Simulation summary

Cl replacing Sc at the coincidence interface of Al3Sc(111) with O-terminated α-quartz SiO2(0001), solute coverage 1 atom per 0.87 nm², 3:4 coincidence cell, 30° rotation, SiO2 strained 1.7% and 1.7% by r²SCAN (remark: not checked against measurements; an idealized interface, with no sites tried inside the SiO2; the partner has distorted; a lower structure may exist; the conductor would break within itself first; the fracture surfaces are metastable; the bare oxygen-rich face may have a lower form) => E_seg^FS, substitutional solute from bulk Al3Sc to the Al3Sc fracture surface (negative = bound) -5.11 eV
S in place of Sc at the Al3Sc(111) / TaN(0001) (WC-type, N-terminated) coincidence interface, solute coverage 1 atom per 0.87 nm², 1:4 coincidence cell, 0° rotation, TaN strained -1.6% and -1.6% by r²SCAN (remark: not checked against measurements; an idealized interface, with no sites tried inside the TaN; the conductor would break within itself first; the fracture surfaces are metastable) => E_seg^FS, substitutional solute from bulk Al3Sc to the Al3Sc fracture surface (negative = bound) -2.14 eV